Formula, Case, Theory, Remark, Result
the gas-phase ion-pair formation e⁻ + SnMe3Br → SnMe2Br⁺ + CH3⁻ + e⁻, -, r2SCAN-D4//ωB97X-D3(BJ), not checked against measurements, thermochemical threshold energy at 0 K 9.73 eV
trifluoroacetylacetone (enol) adsorbed on β-Si3N4(0001) with 6.0 NH2 and 6.0 NH per nm², "coverage 0.67 per nm², reacted: split into C5H4O2F3 (unbound) and H (on N), 1 O-H bond opened", HSE06-D3//r2SCAN+rVV10, not checked against measurements; other products may be lower, reactive adsorption energy from the gas (negative if exothermic) -0.94 eV
"Lu/Nb co-substituted Hf0.5Zr0.5O2 (monoclinic, P21/c) with cation fractions of 12.5% and 12.5%, respectively", "stress-free, one quasi-random Hf12Zr12Lu4Nb4O64 cell", r2SCAN+rVV10, -, effective coordination number of Lu 6.7; mean bond length of Lu 2.214 Å; effective coordination number of Hf 6.7; mean bond length of Hf 2.129 Å; effective coordination number of Zr 6.7; mean bond length of Zr 2.138 Å
CH2NH adsorbate on the Al/Ir-terminated IrAl(110) facet, -, optB88-vdW//rev-vdW-DF2, the same calculation in rev-vdW-DF2 missed its lab check, "adsorption energy (negative if bound) -1.60 eV; formation energy (against CH4(g), NH3(g) and H2(g)) 0.75 eV"
otherwise clean Ge(001)-2×1, "loss peak (mostly the Ge-H stretch of GeH bonded to three Ge) in the infrared difference spectrum (after less before, reacting groups only, field normal to the surface, 20 cm-1 line width) of the step I* + H* → HI(g) (at facing atoms of two dimer rows (Ge-I and Ge-H)), 2.6 nm² cell", r2SCAN+rVV10, "not checked against measurements; this method's intensities are noisy on Si and Ge, and weak ones by twofold or more; the product may have lower forms", "infrared intensity lost (per cell, as that of one line of the same height) 16 km/mol"
TiN(001)/a-HfO2/TiN(001) MIM structure with 5.2 added oxygen atoms per nm², Ti atom (bonded to 5 N at 1.93 to 2.12 Å; 2.4 Å from the defect's centre; 0.3 Å into the electrode from the electrode's outer plane) at an O vacancy (2.1 Å into the amorphous HfO2 from the electrode's outer plane) in a stack, r2SCAN ΔSCF, "atoms' shifts narrowly missed their lab check; one small model of the interface; the stack has a lower, rebuilt form", "core-level Ti 2p3/2 binding energy (from the Fermi level, calibrated to one measured line) 455.36 eV; core-level Ti 2p binding-energy shift (relative to the mean line inside the electrode without the defect) 0.30 eV"
zinc blende GaAs, "gallium-site yttrium, charge 0, atom: As with 3 Ga at 2.43 Å and 1 Y at 2.72 Å, 2.7 Å from the defect", HSE06 ΔSCF on r2SCAN geometries, such values missed their lab check; one k-point can split like atoms by about 0.3 eV, core-level As 3d binding-energy shift (relative to the perfect crystal) -0.41 eV
"K–Tl pair (neutral atoms, isolated)", "lowest electronic state found, relative to the separate atoms", scalar-relativistic Hartree-Fock, not checked against measurements, interaction energy (0.7 Å apart) 724.7 eV; interaction energy (0.8 Å apart) 439.8 eV; interaction energy (0.9 Å apart) 278.2 eV